Calculated properties

| Crystal | Symmetry | Functional | Result |
|---|---|---|---|
| Y3Ga5SiO14 | P3 | r2SCAN | nearest neighbours (Si–O) 1.62 Å; nearest neighbours (Ga–O) 1.79 Å; nearest neighbours (Y–O) 2.20 Å |
| BaCaCuTe₃ | Cmcm | r²SCAN+rVV10 | nearest neighbours (Cu–Te) 2.62 Å; nearest neighbours (Ca–Te) 3.06 Å; nearest neighbours (Ba–Te) 3.47 Å |
| RhPdSb₄ | P2₁/c | r2SCAN | nearest neighbours (Rh–Sb) 2.62 Å; nearest neighbours (Pd–Sb) 2.69 Å |
| Fr₂TlCeF₆ | Fm-3m | r²SCAN+U | nearest neighbours (Ce–F) 2.29 Å; nearest neighbours (Tl–F) 2.67 Å; nearest neighbours (Fr–F) 3.51 Å |
| SnC₅ONH₄SCl | P-1 | r²SCAN+rVV10 | nearest neighbours (H–C) 1.08 Å; nearest neighbours (N–O) 1.34 Å; nearest neighbours (N–C) 1.35 Å; nearest neighbours (C–S) 1.72 Å; nearest neighbours (Sn–O) 2.20 Å; nearest neighbours (Sn–Cl) 2.58 Å |
| CsAgMnCl₆ | P312 | r²SCAN+U+rVV10 | nearest neighbours (Mn–Cl) 2.47 Å; nearest neighbours (Ag–Cl) 2.53 Å; nearest neighbours (Cs–Cl) 3.43 Å |
| NbMnSi | P-62m | r2SCAN | nearest neighbours (Mn–Si) 2.40 Å; nearest neighbours (Nb–Si) 2.64 Å |
| La₂CoAuN | P4/mmm | r2SCAN | nearest neighbours (Co–N) 1.84 Å; nearest neighbours (La–N) 2.64 Å; nearest neighbours (La–Au) 3.22 Å |
| CuFeTeO₆ | P4₂nm | r²SCAN+U | nearest neighbours (Te–O) 1.93 Å; nearest neighbours (Cu–O) 1.98 Å; nearest neighbours (Fe–O) 1.98 Å |
| Ti₆In₂CO | Fm-3m | r2SCAN | nearest neighbours (Ti–C) 2.11 Å; nearest neighbours (Ti–O) 2.11 Å; nearest neighbours (Ti–In) 2.98 Å |
| Ag₃Zn₁₂Al | P4/mmm | r2SCAN | nearest neighbours (Ag–Zn) 2.74 Å; nearest neighbours (Zn–Al) 2.74 Å; nearest neighbours (Zn–Zn) 2.74 Å |
| Sc₃AsN | Cmcm | r2SCAN | nearest neighbours (Sc–N) 2.20 Å; nearest neighbours (Sc–As) 2.76 Å |
| Ag2IrO5 | C2/c | r2SCAN | nearest neighbours (Ir–O) 1.89 Å; nearest neighbours (Ag–O) 2.12 Å |
| RaTeO₃ | P2₁/m | r2SCAN | nearest neighbours (Te–O) 1.87 Å; nearest neighbours (Ra–O) 2.84 Å |
| Mn3Ta2Se8 | Pbam | r2SCAN | nearest neighbours (Mn–Se) 2.41 Å; nearest neighbours (Ta–Se) 2.60 Å |
| Mg₄NiAu₃ | P4/mmm | r2SCAN | nearest neighbours (Mg–Ni) 2.68 Å; nearest neighbours (Mg–Au) 2.78 Å |
| CaAuAl | P2₁/m | r2SCAN | nearest neighbours (Au–Al) 2.62 Å; nearest neighbours (Ca–Au) 2.88 Å |
| Tl₂Pb₂USe₆ | C2/m | r²SCAN+rVV10 | nearest neighbours (U–Se) 2.70 Å; nearest neighbours (Pb–Se) 3.01 Å; nearest neighbours (Tl–Se) 3.17 Å |
| Sr₂LuNbO₆ double perovskite | - | r2SCAN | nearest neighbours (Nb–O) 1.99 Å; nearest neighbours (Lu–O) 2.19 Å; nearest neighbours (Sr–O) 2.52 Å |
| PbBAsS₄ | P2₁ | r²SCAN+rVV10 | nearest neighbours (B–S) 1.78 Å; nearest neighbours (As–S) 2.28 Å; nearest neighbours (Pb–S) 2.70 Å |
| Mg₂AgBi | P4/mmm | r2SCAN | nearest neighbours (Mg–Ag) 2.87 Å; nearest neighbours (Mg–Bi) 3.31 Å |
| Ti3Ni2Rh2As4 | Pm | r2SCAN | nearest neighbours (Ni–As) 2.30 Å; nearest neighbours (Rh–As) 2.40 Å; nearest neighbours (Ti–As) 2.50 Å |
| NaLi₂NpBr₈ | P-1 | r²SCAN+rVV10 | nearest neighbours (Li–Br) 2.44 Å; nearest neighbours (Np–Br) 2.65 Å; nearest neighbours (Na–Br) 2.83 Å |
| ordered Sr₀.₅Ca₀.₅CdF₄ | I-4m2 | r2SCAN | nearest neighbours (Cd–F) 2.36 Å; nearest neighbours (Ca–F) 2.37 Å; nearest neighbours (Sr–F) 2.45 Å |
| ordered Li₂PtCd₀.₅Zn₀.₅ | P-4m2 | r2SCAN | nearest neighbours (Li–Li) 2.59 Å; nearest neighbours (Li–Pt) 2.59 Å; nearest neighbours (Pt–Zn) 2.59 Å; nearest neighbours (Li–Cd) 2.76 Å |
| CaPdZn2Ga | Imm2 | r2SCAN | nearest neighbours (Zn–Ga) 2.48 Å; nearest neighbours (Pd–Ga) 2.50 Å; nearest neighbours (Zn–Zn) 2.51 Å; nearest neighbours (Ca–Ga) 3.27 Å |
| Ca₂YScTe₄ | P2/m | r²SCAN+rVV10 | nearest neighbours (Sc–Te) 3.00 Å; nearest neighbours (Y–Te) 3.06 Å; nearest neighbours (Ca–Te) 3.09 Å |
| La₅ZnGe₃ | P6₃/mcm | r2SCAN | nearest neighbours (La–Ge) 3.12 Å; nearest neighbours (La–Zn) 3.14 Å; nearest neighbours (La–La) 3.34 Å |
| Sr5Al2Sn7 | C2/m | r2SCAN | nearest neighbours (Al–Sn) 2.61 Å; nearest neighbours (Sn–Sn) 2.88 Å; nearest neighbours (Sr–Sn) 3.30 Å |
| NaUSiO5 | C2/c | r²SCAN+U | nearest neighbours (Si–O) 1.63 Å; nearest neighbours (U–O) 2.10 Å; nearest neighbours (Na–O) 2.28 Å |
| Cs₂NiH₄F₁₀ | P2₁/c | r²SCAN+U | nearest neighbours (H–F) 0.96 Å; nearest neighbours (Ni–F) 1.77 Å; nearest neighbours (Cs–F) 3.06 Å |
| VRh₃In₂ | P4/mmm | r2SCAN | nearest neighbours (V–Rh) 2.61 Å; nearest neighbours (Rh–In) 2.78 Å |